Computed values

| Compound | Symmetry | Case | Functional | IP [eV] |
|---|---|---|---|---|
| Cd2 Cl6 Mg1 | P-31m | 2D form, thickness of 2 layers | r2SCAN+D3(BJ) | 8.3 |